First-principles data

- OH-terminated amorphous SiO₂ (4.1 OH nm⁻²), reaction O-SiMe2Cl* + H2O → O-SiMe2(OH)* + HCl (co-reactant's ligand exchange; following O-H* + SiMe2Cl2 → O-SiMe2Cl* + HCl; the grafted Si is bonded to one O of the surface), computational cell spanning 1.45 nm^2: transition-state theory on RPBE//r2SCAN+rVV10 (remark: r2SCAN+rVV10 missed its lab check on barriers; one patch of a glass that a learned potential made) log10 of the reaction rate per free site (s⁻¹) from the gas phase at 1 Torr and 100 °C -13.5, log10 of the reaction rate per free site (s⁻¹) from the gas phase at 1 Torr and 200 °C -10.5, log10 of the reaction rate per free site (s⁻¹) from the gas phase at 1 Torr and 300 °C -8.6, log10 of the reaction rate per free site (s⁻¹) from the gas phase at 1 Torr and 400 °C -7.2, log10 of the rate constant (s⁻¹) for reaction from the adsorbed state at 100 °C -7.0, log10 of the rate constant (s⁻¹) for reaction from the adsorbed state at 200 °C -3.5
- OH/H-terminated Ge(100)-(2×1), one of each per dimer, with all OH groups on the same side of the dimer row, reaction O-H* + SiCl4 → O-SiCl3* + HCl (first ligand exchange), 1.28 nm² simulation cell: transition-state theory on r2SCAN+rVV10 (remark: this method missed its lab check on barriers) log10 of the reaction rate per free site in s⁻¹ from the gas at 1 Torr and 100 °C 2.0, log10 of the reaction rate per free site in s⁻¹ from the gas at 1 Torr and 200 °C 1.8, log10 of the reaction rate per free site in s⁻¹ from the gas at 1 Torr and 300 °C 1.6, log10 of the reaction rate per free site in s⁻¹ from the gas at 1 Torr and 400 °C 1.6, log10 of the rate constant in s⁻¹ from the adsorbed state at 100 °C 8.2, log10 of the rate constant in s⁻¹ from the adsorbed state at 200 °C 9.3